First-principles data

perovskite cell of 8 SrTiO3 units with co-substitution of 1 Ti by Al and 1 O by F, lowest-energy config. found, stress = 0, SG P1, pseudocubic a ≤ b ≤ c, single domain, 0 K, const. strain | LDA (remark: the same calculation in r2SCAN+rVV10 missed its lab check; the cell is polar, so this may be a frozen ferroelectric's response; omits the quantum motion that keeps real SrTiO3 non-polar) | smallest principal component of the static permittivity tensor: 141 | intermediate principal static relative permittivity: 149 | largest principal zero-frequency dielectric constant: 167
Ca-doped SrTiO3 perovskite (4 Ca replacing Sr per 8 f.u.), one quasi-random cell, (001) film at +2% biaxial strain, space group Pm, pseudocubic axes a ≤ b, single domain at 0 K and fixed strain | LDA (remark: the same calculation in r2SCAN+rVV10 missed its lab check; the perovskite cell's tilts and polarity may come from its cation order; for one orientation of the dopants; the cell is polar, so this may be a frozen ferroelectric's response; omits the quantum motion that keeps real SrTiO3 non-polar) | smallest principal component of the static permittivity tensor: 31.1 | intermediate principal static relative permittivity: 60.7 | largest principal zero-frequency dielectric constant: 98.2
perovskite SrTiO3/CaHfO3 (001) superlattice, 1 and 1 cation planes in turn, stress-free, space group Pc, pseudocubic axes a ≤ b, single domain at 0 K and fixed strain | r²SCAN+rVV10 with PBEsol's Born charges and ε∞ (remark: this method missed its lab check; the cell is polar, so this may be a frozen ferroelectric's response; omits the quantum motion that keeps real SrTiO3 non-polar) | smallest principal component of the static permittivity tensor: 30.6 | intermediate principal static relative permittivity: 46.6 | largest principal zero-frequency dielectric constant: 56.7
rutile TiO2 with 1 Zr for Ti in 8 formula units, (110) film at 0% biaxial strain, space group C2/m, the ideal rutile cell's axes a ≤ b, single domain at 0 K and fixed strain | LDA (remark: the same calculation in r2SCAN+rVV10 missed its lab check; for one orientation of the dopants; undoped rutile TiO2 comes out much too soft) | smallest principal component of the static permittivity tensor: 135 | intermediate principal static relative permittivity: 152 | largest principal zero-frequency dielectric constant: 245
Si-doped rutile TiO2 (1 Si replacing Ti in 8 formula units), (101) film coherently strained to RuO2, space group P-1, ideal rutile axes, single domain, T = 0 K, constant strain | LDA (remark: the same calculation in r2SCAN+rVV10 missed its lab check; undoped rutile TiO2 comes out much too soft) | smallest principal component of the static permittivity tensor: 73.9 | intermediate principal static relative permittivity: 87.7 | largest principal zero-frequency dielectric constant: 119
perovskite phase of CaTiO3, (111) film clamped to the lattice of SrRuO3, space group Pc, pseudocubic axes a ≤ b ≤ c, single domain at 0 K and fixed strain | PBEsol (remark: the same calculation in r2SCAN+rVV10 missed its lab check; the cell is polar, so this may be a frozen ferroelectric's response; r2SCAN+rVV10 overestimates undoped CaTiO3's permittivity) | smallest principal component of the static permittivity tensor: 69.0 | intermediate principal static relative permittivity: 199 | largest principal zero-frequency dielectric constant: 238
rutile-type TiO2 with 1 Zn and 2 Sb substituted on the Ti sublattice per 8-formula-unit cell, clamped single-domain crystal at 0 K, lowest-energy atomic arrangement found, optimized at zero stress, space group Imm2, referred to ideal rutile axes a ≤ b | PBEsol (remark: the same calculation in r2SCAN+rVV10 missed its lab check; a very soft mode makes the permittivity uncertain along one axis; functionals disagree over twofold along one direction; the cell is polar, so this may be a frozen ferroelectric's response; its symmetry isn't settled; one mode may be slightly unstable; undoped rutile TiO2 comes out much too soft) | smallest principal component of the static permittivity tensor: 36.2 | intermediate principal static relative permittivity: 90.1 | lower bound on the highest principal static permittivity: 1000
rutile TiO2 with 2 Bi for Ti and 1 O vacancy in 16 formula units, lowest arrangement found, stress-free, space group Cm, the ideal rutile cell's axes a ≤ b, single domain at 0 K and fixed strain | r²SCAN+rVV10 with PBEsol's Born charges and ε∞ (remark: this method missed its lab check; the rutile cell can't hold a distortion that may lower it; the cell is polar, so this may be a frozen ferroelectric's response; undoped rutile TiO2 comes out much too soft) | smallest principal component of the static permittivity tensor: 73.5 | intermediate principal static relative permittivity: 202 | largest principal zero-frequency dielectric constant: 308
8-formula-unit anatase TiO2 cell containing 4 Al_Ti and 2 oxygen vacancies (V_O), lowest in energy of the arrangements tried, relaxed to σ_ij = 0, P1 space group, ideal anatase frame with a ≤ b, one domain, fixed-strain response at 0 K | PBEsol (remark: the same calculation in r2SCAN+rVV10 missed its lab check; the anatase cell is probably only metastable; the anatase cell is partly reconstructed) | smallest principal component of the static permittivity tensor: 10.8 | intermediate principal static relative permittivity: 16.3 | largest principal zero-frequency dielectric constant: 18.7
perovskite SrTiO3/BaTiO3 (110) superlattice, 1 and 1 cation planes in turn, stress-free, space group Pm, pseudocubic axes a ≤ b, single domain at 0 K and fixed strain | LDA (remark: the same calculation in r2SCAN+rVV10 missed its lab check; the cell is polar, so this may be a frozen ferroelectric's response; omits the quantum motion that keeps real SrTiO3 non-polar) | smallest principal component of the static permittivity tensor: 113 | intermediate principal static relative permittivity: 212 | largest principal zero-frequency dielectric constant: 680
Y-doped, O-deficient anatase TiO2 (2 Y_Ti + 1 V_O in 12 f.u.), lowest in energy of the arrangements tried, relaxed to σ_ij = 0, P1 space group, ideal anatase frame with a ≤ b, one domain, fixed-strain response at 0 K | PBEsol (remark: the same calculation in r2SCAN+rVV10 missed its lab check; the cell is polar, so this may be a frozen ferroelectric's response) | smallest principal component of the static permittivity tensor: 20.9 | intermediate principal static relative permittivity: 29.4 | largest principal zero-frequency dielectric constant: 51.1
perovskite phase of SrSnO3, (001) thin film at a biaxial misfit strain of +3%, Pnma symmetry, a ≤ b in pseudocubic notation, single-domain state at 0 K, mechanically clamped | LDA (remark: not checked against measurements) | smallest principal component of the static permittivity tensor: 15.9 | intermediate principal static relative permittivity: 17.5 | largest principal zero-frequency dielectric constant: 21.1
rock-salt MgO with 2 Be for Mg in 16 formula units, one quasi-random cell, (111) film at 0% biaxial strain, space group Cm, pseudocubic axes a ≤ b ≤ c, single domain at 0 K and fixed strain | PBEsol (remark: the same calculation in r2SCAN+rVV10 missed its lab check; r2SCAN+rVV10 misses the rise in permittivity seen in real (Be,Mg)O films) | smallest principal component of the static permittivity tensor: 9.72 | intermediate principal static relative permittivity: 10.4 | largest principal zero-frequency dielectric constant: 10.9
periodic (001) heterostructure of rutile-structured TiO2 and SiO2, alternating 5 and 1 cation planes, relaxed to zero stress, space group C2/m, ideal rutile axes with a ≤ b, single-domain response at constant strain and 0 K | LDA (remark: the same calculation in r2SCAN+rVV10 missed its lab check; undoped rutile TiO2 comes out much too soft) | smallest principal component of the static permittivity tensor: 73.9 | intermediate principal static relative permittivity: 79.1 | largest principal zero-frequency dielectric constant: 123
superlattice of alternating (100) layers of anatase TiO2 and SiO2, 1 and 1 cation planes in turn, stress-free, space group P21/m, the ideal anatase cell's axes, single domain at 0 K and fixed strain | r²SCAN+rVV10 with PBEsol's Born charges and ε∞ (remark: this method missed its lab check) | smallest principal component of the static permittivity tensor: 10.3 | intermediate principal static relative permittivity: 15.8 | largest principal zero-frequency dielectric constant: 16.6
rutile TiO2 with 2 Ti replaced by Al and 1 oxygen vacancy in a supercell of 8 formula units, film orientation: (110), biaxial strain: -2%, space group: Cm, configuration: lowest in energy found, axes: ideal rutile with a ≤ b, conditions: single domain, 0 K, fixed strain | PBEsol (remark: the same calculation in r2SCAN+rVV10 missed its lab check; undoped rutile TiO2 comes out much too soft) | smallest principal component of the static permittivity tensor: 20.8 | intermediate principal static relative permittivity: 22.1 | largest principal zero-frequency dielectric constant: 38.7
periodic (100) heterostructure of rutile-structured TiO2 and SiO2, alternating 1 and 3 cation planes, relaxed to zero stress, space group P2/m, ideal rutile axes, single-domain response at constant strain and 0 K | r²SCAN+rVV10 with PBEsol's Born charges and ε∞ (remark: this method missed its lab check; undoped rutile TiO2 comes out much too soft) | smallest principal component of the static permittivity tensor: 15.3 | intermediate principal static relative permittivity: 17.7 | largest principal zero-frequency dielectric constant: 65.6
perovskite SrTiO3 supercell of 8 formula units with 1 Ti replaced by Ca and 1 O removed, lowest-energy config. found, stress = 0, SG P1, pseudocubic a ≤ b ≤ c, single domain, 0 K, const. strain | r²SCAN+rVV10 with PBEsol's Born charges and ε∞ (remark: this method missed its lab check; a very soft mode makes the permittivity uncertain along one axis; the cell is polar, so this may be a frozen ferroelectric's response; omits the quantum motion that keeps real SrTiO3 non-polar) | smallest principal component of the static permittivity tensor: 60.8 | intermediate principal static relative permittivity: 79.3 | largest principal zero-frequency dielectric constant: 140
periodic (100) heterostructure of rutile-structured TiO2 and GeO2, alternating 5 and 1 cation planes, relaxed to zero stress, space group P2/m, ideal rutile axes, single-domain response at constant strain and 0 K | PBEsol (remark: the same calculation in r2SCAN+rVV10 missed its lab check; undoped rutile TiO2 comes out much too soft) | smallest principal component of the static permittivity tensor: 71.0 | intermediate principal static relative permittivity: 119 | largest principal zero-frequency dielectric constant: 570
Ge-doped rutile TiO2 (1 Ge replacing Ti in 8 formula units), coherent (110) film at -2% biaxial strain, one C2/m domain, ideal rutile axes chosen so that a ≤ b, 0 K, strain held constant | PBEsol (remark: the same calculation in r2SCAN+rVV10 missed its lab check; for one orientation of the dopants; undoped rutile TiO2 comes out much too soft) | smallest principal component of the static permittivity tensor: 46.7 | intermediate principal static relative permittivity: 61.4 | largest principal zero-frequency dielectric constant: 70.0
perovskite cell of 8 CaTiO3 units with co-substitution of 4 Ca by La and 4 Ti by Ga, one SQS supercell relaxed to zero stress, P1 symmetry, a_pc ≤ b_pc ≤ c_pc, monodomain, fixed-strain response at T = 0 K | PBEsol (remark: the same calculation in r2SCAN+rVV10 missed its lab check; the perovskite cell's tilts and polarity may come from its cation order; the cell is polar, so this may be a frozen ferroelectric's response; r2SCAN+rVV10 overestimates undoped CaTiO3's permittivity) | smallest principal component of the static permittivity tensor: 44.5 | intermediate principal static relative permittivity: 67.0 | largest principal zero-frequency dielectric constant: 115
rutile-structured TiO2 with Al-for-Ti and F-for-O substitutions (1 and 1, respectively, per 16-f.u. supercell), Cm symmetry, lowest in energy of the configurations tested, zero-stress cell, axes as in ideal rutile (a ≤ b), single domain at constant strain and 0 K | PBEsol (remark: the same calculation in r2SCAN+rVV10 missed its lab check; the cell is polar, so this may be a frozen ferroelectric's response; undoped rutile TiO2 comes out much too soft) | smallest principal component of the static permittivity tensor: 181 | intermediate principal static relative permittivity: 217 | largest principal zero-frequency dielectric constant: 540
TiO2 (anatase, 8 f.u.) with Ti partially replaced by 1 Al and 1 P, lowest in energy of the arrangements tried, relaxed to σ_ij = 0, P1 space group, ideal anatase frame with a ≤ b, one domain, fixed-strain response at 0 K | PBEsol (remark: the same calculation in r2SCAN+rVV10 missed its lab check; the cell is polar, so this may be a frozen ferroelectric's response) | smallest principal component of the static permittivity tensor: 18.6 | intermediate principal static relative permittivity: 32.3 | largest principal zero-frequency dielectric constant: 43.3
Zr-doped SrTiO3 perovskite (1 Zr replacing Ti per 8 f.u.), stress-free, space group R3, pseudocubic axes a ≤ b ≤ c, single domain at 0 K and fixed strain | r²SCAN+rVV10 with PBEsol's Born charges and ε∞ (remark: this method missed its lab check; the cell is polar, so this may be a frozen ferroelectric's response; omits the quantum motion that keeps real SrTiO3 non-polar) | smallest principal component of the static permittivity tensor: 75.7 | intermediate principal static relative permittivity: 110 | largest principal zero-frequency dielectric constant: 110
rutile TiO2 with 1 Al for Ti and 1 Ta for Ti in 8 formula units, lowest arrangement found, (101) film clamped to the lattice of SnO2, space group P1, the ideal rutile cell's axes, single domain at 0 K and fixed strain | PBEsol (remark: the same calculation in r2SCAN+rVV10 missed its lab check; for one orientation of the dopants; the cell is polar, so this may be a frozen ferroelectric's response; undoped rutile TiO2 comes out much too soft) | smallest principal component of the static permittivity tensor: 69.7 | intermediate principal static relative permittivity: 88.3 | largest principal zero-frequency dielectric constant: 123
rutile TiO2 with 2 Ti replaced by La and 1 oxygen vacancy in a supercell of 8 formula units, single-domain (101) thin film coherent with SnO2, at 0 K and constant strain, energetically preferred among sampled configurations, P1 structure, axes of the rutile parent cell | LDA (remark: the same calculation in r2SCAN+rVV10 missed its lab check; the rutile cell is probably only metastable; the rutile cell is partly reconstructed; for one orientation of the dopants; undoped rutile TiO2 comes out much too soft) | smallest principal component of the static permittivity tensor: 14.4 | intermediate principal static relative permittivity: 23.2 | largest principal zero-frequency dielectric constant: 28.2
perovskite cell of 8 SrTiO3 units with co-substitution of 1 Sr by La and 1 Ti by Ga, one SQS supercell relaxed to zero stress, P1 symmetry, a_pc ≤ b_pc ≤ c_pc, monodomain, fixed-strain response at T = 0 K | PBEsol (remark: the same calculation in r2SCAN+rVV10 missed its lab check; a very soft mode makes the permittivity uncertain along one axis; functionals disagree on how polar it is; the cell is polar, so this may be a frozen ferroelectric's response; omits the quantum motion that keeps real SrTiO3 non-polar) | smallest principal component of the static permittivity tensor: 198 | intermediate principal static relative permittivity: 405 | largest principal zero-frequency dielectric constant: 560
rutile TiO2 with 2 Al for Ti and 1 O vacancy in 16 formula units, lowest arrangement found, (001) film at -1% biaxial strain, space group Fmm2, the ideal rutile cell's axes a ≤ b, single domain at 0 K and fixed strain | r²SCAN+rVV10 with PBEsol's Born charges and ε∞ (remark: this method missed its lab check; the rutile cell can't hold a distortion that may lower it; a very soft mode makes the permittivity uncertain normal to the film; functionals disagree on whether it's polar; the cell is polar, so this may be a frozen ferroelectric's response; undoped rutile TiO2 comes out much too soft) | smallest principal component of the static permittivity tensor: 58.8 | intermediate principal static relative permittivity: 95.6 | largest principal zero-frequency dielectric constant: 433
perovskite phase of LaYbO3, monodomain Pnma crystal, T = 0 K, strain clamped at the stress-free state, pseudocubic axes with a ≤ b ≤ c | PBEsol | smallest principal component of the static permittivity tensor: 27.4 | intermediate principal static relative permittivity: 30.9 | largest principal zero-frequency dielectric constant: 39.6
Ruddlesden-Popper form of Sr3Ti2O7, (001) film clamped to the lattice of SrMoO3, space group Cmc21, the ideal Ruddlesden-Popper cell's axes a ≤ b, single domain at 0 K and fixed strain | PBEsol (remark: the same calculation in r2SCAN+rVV10 missed its lab check; functionals give different space groups; the cell is polar, so this may be a frozen ferroelectric's response) | smallest principal component of the static permittivity tensor: 25.1 | intermediate principal static relative permittivity: 102 | largest principal zero-frequency dielectric constant: 171
Ruddlesden-Popper form of Ca4Ti3O10, stress-free, space group P21/c, the ideal Ruddlesden-Popper cell's axes a ≤ b, single domain at 0 K and fixed strain | LDA (remark: the same calculation in r2SCAN+rVV10 missed its lab check; the Ruddlesden-Popper cell can't hold tilts that may lower it) | smallest principal component of the static permittivity tensor: 31.1 | intermediate principal static relative permittivity: 99.6 | largest principal zero-frequency dielectric constant: 113
perovskite SrTiO3 supercell of 8 formula units with 1 Ti replaced by Al and 1 H added interstitially, lowest-energy config. found, stress = 0, SG P1, pseudocubic a ≤ b ≤ c, single domain, 0 K, const. strain | LDA (remark: the same calculation in r2SCAN+rVV10 missed its lab check; functionals disagree over twofold along one direction; the cell is polar, so this may be a frozen ferroelectric's response; omits the quantum motion that keeps real SrTiO3 non-polar) | smallest principal component of the static permittivity tensor: 96.6 | intermediate principal static relative permittivity: 143 | largest principal zero-frequency dielectric constant: 211